Simulation summary

When a B atom (in BCl2; bonded to 2 Cl, and to N of the surface) of the adsorbed product of the step N-H* + BCl3 → N-BCl2* + HCl on TiN(111), with a full layer of NH in the places of the next N (coverage 1.08 per nm²) is calculated with r2SCAN+rVV10 (remark: an idealized termination; the product may have lower forms), the length of the B–Cl bond is 1.82 Å, the B–N(surf) bond length is 1.37 Å and the Δz above the uppermost heavy atom of the adsorbate-free surface is 1.5 Å.
We ran r2SCAN+rVV10 on a B atom (in BCl2; bonded to 2 Cl, and to 2 O of the surface) of the adsorbed product of the step O-H* + BCl3 → O-BCl2* + HCl on hydroxylated ZnO(10-10) surface of wurtzite with 3.0 terminal OH, 3.0 bridging OH and 3.0 H2O molecules per nm² (coverage 0.75 per nm²) (remark: the product may have lower forms) and found that its length of the B–Cl bond is 1.90 Å, its length of the shortest bond from boron to surface oxygen is 1.44 Å, its largest B(adsorbate)–O(surface) bond distance is 1.48 Å and its Δz above the uppermost heavy atom of the adsorbate-free surface is -0.1 Å.